Simulation summary

Within optB88-vdW on rev-vdW-DF2 geometries, an ordered monolayer of the phosphonic acid C11H25O3P (R-PO(OH)2 → RPO3H* + ½ H2, R = undecyl) on pristine (110) face of RuAl (grafting density 3.99 molecules/nm², 1 per simulation cell) (remark: not checked against measurements; r2SCAN+rVV10's magnetism here may be an artefact) is found to have a per-molecule reaction energy ΔEr (from the uncoated surface and gaseous reactant, ΔEr < 0 favorable) of -3.25 eV. The vacancy–Y complex (v_N–Y_Al) in aluminum nitride (AlN) (charge -2, spin 1/2, about Cs symmetry, nucleus: Al with 3 N at 1.93 to 1.98 Å, 2.8 Å from the atom with the most spin) was studied in PBEsol on HSE06 geometries (remark: the isotropic part lacks core polarization), where its isotropic component of the aluminum-27 hyperfine interaction equals -33.0 MHz and its axial part b of the aluminum-27 hyperfine interaction (A∥ = A_iso + 2b) equals -2.95 MHz. The removal of one surface atom as TaF5(g) on initially clean (100) surface of cubic TaN after 5.2 N per nm² were each replaced by 3 F (in-plane supercell area: 0.77 nm2) was studied in r²SCAN+rVV10 (remark: not checked against measurements; a rebuilt layer, which a real surface needn't reach; an upper bound; its electronic state is in doubt; r2SCAN+rVV10's magnetism here may be an artefact; the slab may be too thin; the starting surface has a lower form), where its energy of removal at the most favourable site found, using surface ligands where any are needed equals 8.10 eV. Within r²SCAN on HSE06 geometries, the In–B complex (In_Ga–B_Ga) in gallium nitride (GaN) (q = +1, S = 1/2, approximately C1 symmetry) is found to have a combined contribution of all boron atoms to the net spin magnetisation of 0.00 electrons, a combined contribution of all gallium atoms to the net spin magnetisation of -0.02 electrons, a combined contribution of all indium atoms to the net spin magnetisation of 0.00 electrons and a combined contribution of all nitrogen atoms to the net spin magnetisation of 1.02 electrons.